According to r²SCAN, PbRe2O6 (lead rhenium oxide) [No. 162] has an electronic density of states near the Fermi level (within about 0.2 eV) of 0.310 states/eV per atom and a spin polarization near the Fermi level of 99.94 %. According to PET-OMat-S (machine-learned potential), CaCu2GaGe (calcium copper gallium germanide) [No. 107] (remark: without LO-TO splitting) has a highest phonon wavenumber at q = 0 (without LO–TO splitting) of 212 cm-1. At the r²SCAN level, K2BaMo2O8 [R-3m] shows a cell length a of 6.000 Å, a cell parameter along the c axis of 21.41 Å, a calculated density of 3.996 g/cm^3, an average nearest-neighbor distance of 1.984 Å, a minimum first-shell coordination distance d_min of K of 2.685 Å and a longest K–neighbour distance in the first coordination sphere of 3.119 Å. According to GGA-PBEsol, CsRbLi2TiSe4 [No. 3] has a hole conductivity effective mass (directional harmonic mean) of 0.910 m_0, a Voigt–Reuss–Hill shear modulus of 10.83 GPa, a VRH Young's modulus of 26.97 GPa, a νH of 0.245 and a longitudinal sound velocity vl (polycrystalline) of 2.887 km/s.